First-principles data

Cd3Zn5S4Se4 [P3m1]
functional: GGA-PBEsol
lowest optical phonon at the zone centre (negative if imaginary): 20.34 cm⁻¹

N [C2/m]
functional: HSE06+D3
remark: doubtful: two programs disagree under rev-vdW-DF2
lattice constant a: 5.911 Å